According to LDA, Bi2O2Se (I4/mmm, No. 139) (remark: without LO-TO splitting) has a highest phonon wavenumber at q = 0 (without LO–TO splitting) of 444 cm-1.
According to LDA, LaNiGe2 (R-3m, No. 166) (remark: without LO-TO splitting) has a highest phonon wavenumber at q = 0 (without LO–TO splitting) of 230 cm-1.
At the Stillinger-Weber (force field) level, ordered Cd0.5Hg0.5S (R3m, No. 160) (at 6 gigapascals) (remark: without LO-TO splitting) shows a highest phonon wavenumber at q = 0 (without LO–TO splitting) of 403 cm-1.
At the r2SCAN level, SrHOBr (P6_3mc, No. 186) (remark: without LO-TO splitting) shows a highest phonon wavenumber at q = 0 (without LO–TO splitting) of 3747 cm-1.
At the PBEsol level, Ba2Ag (R-3m) (remark: without LO-TO splitting) shows a highest phonon wavenumber at q = 0 (without LO–TO splitting) of 94 cm-1.
According to rev-vdW-DF2, Ca3Y (Pm-3m, No. 221) (remark: without LO-TO splitting) has a highest phonon wavenumber at q = 0 (without LO–TO splitting) of 181 cm-1.
According to PBEsol, MgFeO4 (Pnc2, No. 30) (keeping the MgRuO4 lattice) (remark: without LO-TO splitting) has a highest phonon wavenumber at q = 0 (without LO–TO splitting) of 673 cm-1.
At the HSE06 level, Mg2CdHgTe4 (P3m1, No. 156) ((0001) biaxial strain, ε = -2%) (remark: without LO-TO splitting) shows a highest phonon wavenumber at q = 0 (without LO–TO splitting) of 275 cm-1.
According to r2SCAN, Mo2Si3C5 (R3m) (remark: without LO-TO splitting) has a highest phonon wavenumber at q = 0 (without LO–TO splitting) of 797 cm-1.
According to PET-OMat-S (machine-learned potential), MgCu2VTe4 (I-42m) (on the lattice of MgCu2SnTe4) (remark: without LO-TO splitting) has a highest phonon wavenumber at q = 0 (without LO–TO splitting) of 251 cm-1.
At the r2SCAN level, Eu2HfZrP4 (P2/m, No. 10) (remark: not the ground state; without LO-TO splitting) shows a highest phonon wavenumber at q = 0 (without LO–TO splitting) of 329 cm-1.
According to MACE-MPA-0 (machine-learned potential), Al2PSb (R3m) (+0.75% uniaxial strain along [0001]) (remark: without LO-TO splitting) has a highest phonon wavenumber at q = 0 (without LO–TO splitting) of 412 cm-1.
At the HSE06 level, Mg2Pt6B (Fm-3m) (remark: without LO-TO splitting) shows a highest phonon wavenumber at q = 0 (without LO–TO splitting) of 620 cm-1.
At the PBEsol level, Ti8Pd (I4/mmm, No. 139) (remark: without LO-TO splitting) shows a highest phonon wavenumber at q = 0 (without LO–TO splitting) of 263 cm-1.
At the r2SCAN level, Cs2CuAuO4 (Amm2) (remark: without LO-TO splitting) shows a highest phonon wavenumber at q = 0 (without LO–TO splitting) of 642 cm-1.
At the PET-OMat-S (machine-learned potential) level, Ru2Rh (P-6m2, No. 187) (remark: without LO-TO splitting) shows a highest phonon wavenumber at q = 0 (without LO–TO splitting) of 261 cm-1.
According to PBEsol, KSrCO3F (P-6m2, No. 187) ((0001) biaxial strain, ε = -1%) (remark: without LO-TO splitting) has a highest phonon wavenumber at q = 0 (without LO–TO splitting) of 1436 cm-1.
According to PBEsol, KScO2 (P6_3/mmc, No. 194) (keeping the KLuO2 lattice) (remark: without LO-TO splitting) has a highest phonon wavenumber at q = 0 (without LO–TO splitting) of 534 cm-1.
At the r2SCAN level, Sc3Ni2Zn (P4/mmm, No. 123) (remark: without LO-TO splitting) shows a highest phonon wavenumber at q = 0 (without LO–TO splitting) of 269 cm-1.
At the r2SCAN level, Tl6WO12 (R-3, No. 148) (remark: without LO-TO splitting) shows a highest phonon wavenumber at q = 0 (without LO–TO splitting) of 797 cm-1.
According to PBEsol, AuGaSe2 (P4_2/m, No. 84) (ε_biax = +2% in the (110) plane, all other strains zero) (remark: without LO-TO splitting) has a highest phonon wavenumber at q = 0 (without LO–TO splitting) of 275 cm-1.
At the r2SCAN level, NaBrF2 (P63/mmc) (remark: without LO-TO splitting) shows a highest phonon wavenumber at q = 0 (without LO–TO splitting) of 519 cm-1.
According to PET-MAD-S 1.6 (machine-learned potential), ordered Ba0.25Ca0.75Ge2 (R32, No. 155) (remark: without LO-TO splitting) has a highest phonon wavenumber at q = 0 (without LO–TO splitting) of 242 cm-1.
At the PET-OMat-S (machine-learned potential) level, HfTiNbSn (P4mm, No. 99) (remark: without LO-TO splitting) shows a highest phonon wavenumber at q = 0 (without LO–TO splitting) of 243 cm-1.